Calculated properties

γ-Cu3Sn (Fm-3m) / TM / density of states within about 0.2 eV of the Fermi level: 0.209 states/eV per atom / mean Fermi velocity: 12.43 10⁵ m/s
tetragonal Hf2FeIn (P4/mmm) / OFR2 / density of states within about 0.2 eV of the Fermi level: 0.499 states/eV per atom / mean Fermi velocity: 3.905 10⁵ m/s / spin polarisation near the Fermi level: 23.34 % / largest spin moment on one atom: 1.398 μB
trigonal Sc3As2Se (P-3m1), at the lattice parameters of Sc3As2S / LDA / density of states within about 0.2 eV of the Fermi level: 0.287 states/eV per atom
cubic MnCo (Pm-3m), +4.5% axial strain in the [001] direction / r²SCAN / density of states within about 0.2 eV of the Fermi level: 0.778 states/eV per atom / mean Fermi velocity: 3.475 10⁵ m/s / spin polarisation near the Fermi level: 84.99 % / largest spin moment on one atom: 3.019 μB / energy relative to the unstrained cell: 16.59 meV/atom / uniaxial stress, positive in tension: 8.823 GPa
orthorhombic TiRuCoCu (Pmmm) / PBEsol+SOC / density of states within about 0.2 eV of the Fermi level: 0.855 states/eV per atom / largest spin moment on one atom: 1.054 μB / largest orbital moment on one atom, in size: 0.077 μB
tetragonal WPd7 (I4/mmm) / vdW-DF-C09 / density of states within about 0.2 eV of the Fermi level: 0.736 states/eV per atom
tetragonal Ta3Cu5 (P4/mmm), (001) biaxial strain, ε = +2.4% / r²SCAN / density of states within about 0.2 eV of the Fermi level: 0.900 states/eV per atom / mean in-plane stress, positive in tension: 2.168 GPa
monoclinic VReSe3Te (Pm), (001) biaxial strain, ε = -2% / mTASK / density of states within about 0.2 eV of the Fermi level: 0.197 states/eV per atom